rev-vdW-DF2 run on α-cristobalite SiO₂(101) surface with 4.9 single silanol groups per nm², band of the antisymmetric Si-C stretch of CH3 bonded to Si (mixed with the rock of CH3 bonded to Si; skeletal bend at Si bonded to two C, N and O; one mode per cell) at the reacting site after the step O-H* + SiMe2(NMe2)2 → O-SiMe2(NMe2)* + HNMe2, 1.6 nm² cell (remark: such values missed their lab check in r2SCAN+rVV10; the product may have lower forms) finished: harmonic wavenumber = 791 cm⁻¹
r2SCAN+rVV10 run on O-precovered Ru(0001) (0.25 ML, hcp sites, 2×2), Ru atom (bonded to 7 C, and to 3 Ru of the surface) of intact adsorbed tricarbonyl(1,3-cyclohexadiene)ruthenium, coverage 0.99 per nm² finished: shortest Ru–C bond length = 1.95 Å, length of the longest ruthenium–carbon bond = 2.24 Å, shortest bond length Ru-Ru (to the surface) = 2.72 Å, longest bond length Ru-Ru (to the surface) = 2.74 Å, height z (z = 0 at the top heavy atom of the adsorbate-free surface) = 1.3 Å
rev-vdW-DF2 run on Al/Rh-terminated RhAl(110) with an adlayer of Rh atoms, 1.01 nm² cell (remark: lies above a mixture of thinner and denser layers in rev-vdW-DF2) finished: work function Φ at 9.9 nm⁻² = 5.06 eV, adsorbate Bader charge, averaged over the adlayer, at 9.9 adsorbates/nm² = -0.48 e, work function Φ at 11.9 nm⁻² = 5.14 eV, adsorbate Bader charge, averaged over the adlayer, at 11.9 adsorbates/nm² = -0.44 e, work function Φ at 13.8 nm⁻² = 5.20 eV, adsorbate Bader charge, averaged over the adlayer, at 13.8 adsorbates/nm² = -0.41 e
PBEsol ΔSCF on r2SCAN geometries run on alpha-Al2O3 (R-3c), Te on O's site, charge 0, atom: Al with 5 O at 1.76 to 2.25 Å and 1 Te at 2.36 Å, 2.4 Å from the defect (remark: such values missed their lab check, which had only other elements) finished: Al 2p core-level shift (CLS) referenced to the ideal bulk crystal = -0.55 eV
r2SCAN with half a core hole run on amorphous InGaZnO4 (cooled at 3 K/ps), O atom (neighbours Ga at 1.84 Å (which has 4 O), Zn at 1.99 Å (4 O), Zn at 2.05 Å (4 O), Zn at 2.10 Å (4 O)), defect-free, quenched sample 3, 1 eV broadening, energy scale calibrated to ZnO's measured peak (remark: such values missed their lab check; a learned potential made the glass) finished: O K-edge absorption onset at a cross section of 0.25 Mb = 532.81 eV, intensity-weighted mean energy of the O K-edge absorption (528–548 eV) = 538.95 eV, 1st peak energy in O K-XANES (of 3 peaks) = 535.2 eV, O K-edge absorption peak energy (2nd of 3 peaks) = 537.2 eV, E_peak (O K-edge absorption, peak 3 of 3) = 542.3 eV
DFT-PBEsol run on β-Si3N4(0001) with 6.0 NH2 and 6.0 NH per nm², band of the bend of NH bonded to two Si (mixed with the antisymmetric Si-N stretch of NH bonded to two Si; the higher in wavenumber of 2 such; one mode per cell) at the reacting site after the step N-H* + MoF6 → N-MoF5* + HF, 1.5 nm² cell (remark: not checked against measurements; the product may have lower forms; rough, from few k-points) finished: IIR per cell (in-plane, x + y) = 360 km/mol
HSE06 on r2SCAN geometries run on amorphous In-Ga-Zn oxide (In:Ga:Zn = 3:2:1), Ga atom (neighbours O at 1.83, 1.83 and 1.83 Å; nearest metal In at 3.06 Å; 2.01 Å from the defect) at an O vacancy (charge +1; the missing O was bonded to 1 In, 2 Ga and 1 Zn; nearest metals In at 2.0 Å, Ga at 2.0 Å, Zn at 2.5 Å, Ga at 2.5 Å and Ga at 3.5 Å) (remark: a learned potential made the glass; this form is never the stable one in HSE06) finished: atomic s spin population ρs in the PAW sphere = 0.035 electrons, spin-up minus spin-down p occupancy of the atom's PAW sphere = 0.070 electrons, d contribution to the atomic spin moment inside the PAW sphere = 0.015 electrons
transition-state theory on ωB97M-V//r2SCAN+rVV10 run on hydroxylated m-ZrO₂(1̄11) surface (4.5 bridging OH/nm²), reaction O-H* + Ru(EtCp)2 → O-Ru(EtCp)* + EtCpH (Ru(EtCp)2 = bis(ethylcyclopentadienyl)ruthenium) at a full inhibitor layer of butanal (bound by butanal + H* → C4H9O*; 3.0 per nm²), 1.33 nm² cell, gas at 10 Pa (remark: not checked against measurements; from a constrained structure, not a true saddle; with estimated vibrations) finished: log10 of the surface reaction rate constant relative to the adsorbed state, k in s⁻¹, T = 250 °C = -28.3
harmonic transition-state theory on RPBE//rev-vdW-DF2 run on reaction MoH2Cp2* → MoHCp2* + H* on Mo(110) precovered with 11.4 H per nm², 1.75 nm² cell (remark: an adsorbed state may be short-lived; may be too fast, as any rise to the separated fragments isn't counted) finished: log10(kf/s⁻¹) at 200 °C = 9.3, log10(kf/s⁻¹) at 300 °C = 10.0, log10(kf/s⁻¹) at 400 °C = 10.5
transition-state theory on HSE06-D3(BJ)//r2SCAN+rVV10 run on AlN(0001) fully covered by NH₂ and NH₃ in a 3:1 ratio, one per top Al site, reaction N-H* + Mo(NMe2)4 → N-Mo(NMe2)3* + HNMe2 (Mo(NMe2)4 = tetrakis(dimethylamido)molybdenum), 1.00 nm² cell, gas at 10 Pa (remark: r2SCAN+rVV10 missed its lab check on sticking probabilities; a lower path may exist; a structure isn't fully relaxed; crowded by its periodic images; its electronic state is in doubt; the polar slab has an unscreened field) finished: log kb (base 10, backward reaction, s⁻¹) at 250 °C = -3.2
HSE06 on r2SCAN geometries run on amorphous In-Ga-Zn oxide (In:Ga:Zn = 1:2:1), O atom (bonded to 1 In, 2 Ga and 1 Zn; 3.32 Å from the defect) at interstitial H (charge -1; as a hydroxyl; nearest metals Ga at 2.5 Å, Ga at 2.6 Å, Ga at 2.6 Å, Ga at 2.6 Å and In at 2.6 Å) (remark: such values missed their lab check; a learned potential made the glass; metals trap two of the electrons, and in HSE06 such forms are almost never as stable as charge +1) finished: NQCC C_Q for ¹⁷O = 2.16 MHz
DD-RSH-CAM run on C (Fd-3m), Bi on C's site (remark: not converged with the cell's size; this method missed its lab check on levels) finished: zero-phonon line (ZPL) for hole capture at q = 0 = 4.74 eV, lattice relaxation energy for hole capture by the 0 charge state = 0.31 eV, average phonon energy ⟨ħω⟩ for hole trapping at a defect of charge 0 = 132 meV, lower bound on the electron–phonon coupling strength (Huang–Rhys S) for hole capture at defect charge 0 = 2.4, ΔEb (classical, nonradiative hole capture, q = 0) = 15.63 eV, luminescence peak if a centre of charge 0 captures a hole radiatively = 4.43 eV
rev-vdW-DF2 run on H on S's site in free-standing monolayer 1T-HfS2 (remark: depends on the cell's size; not checked against measurements) finished: neutral formation energy from H₂ gas and α-S = 2.42 eV
B2GP-PLYP-D3(BJ)//ωB97X-D3(BJ) run on dissociative electron attachment to gas-phase SnCl₃(OSiH₃) yielding SnCl₂(OSiH₃)⁻ + Cl (remark: not checked against measurements) finished: reaction threshold energy from thermochemistry at 0 K = -0.54 eV
CCSD(T)//ωB97X-D3(BJ) run on gas-phase dissociative ionization e⁻ + Zn(nBu) → Zn⁺ + nBu + 2 e⁻ (remark: not checked against measurements) finished: reaction threshold energy from thermochemistry at 0 K = 9.96 eV
r2SCAN + T-matrix and Boltzmann transport run on 3C-SiC (F4̄3m), copper-on-carbon substitution (Cu_C), charge +3, Cu relaxed off the site, like an interstitial beside a vacancy, no free-carrier scattering, 1e20 defects/cm³ (remark: this method missed its lab check on dopants that give free carriers; the defect's scattering is probably a little low) finished: average phonon-defect scattering rate at 2 THz = 0.91 ns⁻¹, average phonon-defect scattering rate at 3 THz = 13 ns⁻¹, average phonon-defect scattering rate at 4 THz = 260 ns⁻¹, average phonon-defect scattering rate at 6 THz = 130 ns⁻¹, average phonon-defect scattering rate at 8 THz = 180 ns⁻¹, average phonon-defect scattering rate at 12 THz = 140 ns⁻¹